Crystal  Symmetry  Functional  Energy of formation [eV per atom]  measured
CsAc2CuSeS3  R3m  DFT-r2SCAN  -1.83  -
ScOs2Si2  I4/mmm  r2SCAN+rVV10  -0.65  -
Y3InSb4O16  P2  DFT-HSE06  -2.12  -
Hg2Zn2TeSe3  C2  r2SCAN+rVV10  -0.47  -
Ti5ON4  I4/mmm  DFT-r2SCAN  -2.07  -
β-strontium cyanamide  R-3m  DFT-r2SCAN  -0.98  SrCN2 (phase not stated): formation enthalpy -72.5 kcal/mol (298 K)
BaCaGe  P63/mmc  DFT-PBE  -0.43  -
Rb2PtS  Cmcm  DFT-HSE06  -0.77  -
LaAsO3  Pm-3m  r2SCAN+rVV10  -2.13  -
Li2Hf(CN2)3  R-3c  DFT-r2SCAN  -0.72  -
PtTe  R-3m  vdW-DF-cx  -0.26  -
LaBrCl  P4/nmm  r2SCAN+rVV10  -2.29  -
Ti5O9(OH)2  C2  DFT-r2SCAN  -2.92  -
ThNTe  P4/nmm  DFT-PBEsol  -1.40  -
cesium graphite  P6/mmm  DFT-r2SCAN  -0.07  CsC8 (phase not stated): formation enthalpy -20.2 kcal/mol (298 K)
AgSbS2  C2  rev-vdW-DF2  -0.21  AgSbS2 (phase not stated): formation enthalpy -103 kJ/mol (298 K, EMF)